At the r²SCAN shifted to the HSE06 gap level, BeMnGa₄Se₈ [P4̄, no. 81] shows a calculated absorption onset energy minus bandgap of 0.04 eV, a direct optical absorption onset E_onset at 10 μm⁻¹ of 3.26 eV, an optical absorption coefficient for vertical transitions at a wavelength of 589 nm of 0.00 per μm and a theoretical maximum power conversion efficiency of a 0.5 μm thick solar cell from direct absorption of 8.1 %. According to r²SCAN+rVV10 shifted to the HSE06 gap, K₃La₂NdTe₆ [C2/m, no. 12] (remark: 4f levels left out) has a calculated absorption onset energy minus bandgap of 0.62 eV, a direct optical absorption onset E_onset at 10 μm⁻¹ of 2.84 eV, an optical absorption coefficient for vertical transitions at a wavelength of 589 nm of 0.00 per μm and a theoretical maximum power conversion efficiency of a 0.5 μm thick solar cell from direct absorption of 6.4 %.